Y2MgRh2 [Immm] by DFT (r2SCAN) → density of states at the Fermi level 0.52 per eV per atom
Sc-Hf-Pt compound ScHf2Pt9 [P4/mmm, no. 123] by DFT (r2SCAN) → density of states at the Fermi level 0.32 per eV per atom
Cr2Ru2N [R-3m] by DFT (r2SCAN) → density of states at the Fermi level 0.59 per eV per atom
Pt-Zn-Ga compound PtZn8Ga2 [C2/m, no. 12] by DFT (r2SCAN) → density of states at the Fermi level 0.24 per eV per atom
Ca-Pd-Zn-Sn compound Ca2Pd4ZnSn3 [P-4m2, no. 115] by DFT (r2SCAN) → density of states at the Fermi level 0.45 per eV per atom
K-Au-Sn compound KAu3Sn3 [Pmmn, no. 59] by DFT (r2SCAN) → density of states at the Fermi level 0.35 per eV per atom
Ti-Cu-Al compound TiCu6Al6 [Immm, no. 71] by DFT (r2SCAN) → density of states at the Fermi level 0.24 per eV per atom
La-Cu-Zn compound La2Cu5Zn [Cmcm, no. 63] by DFT (r2SCAN) → density of states at the Fermi level 0.55 per eV per atom
La3Zn4Al2 [C2/m] by DFT (r2SCAN) → density of states at the Fermi level 0.56 per eV per atom
Mn3C (trimanganese carbide) [P6_322, no. 182] by DFT (r2SCAN) → density of states at the Fermi level 0.73 per eV per atom
Mg-Fe compound MgFe2 [P6_3/mmc, no. 194] by DFT (r2SCAN) → density of states at the Fermi level 0.42 per eV per atom
Ta-Cr-Ru compound Ta4CrRu3 [P4/mmm, no. 123] by DFT (r2SCAN) → density of states at the Fermi level 0.73 per eV per atom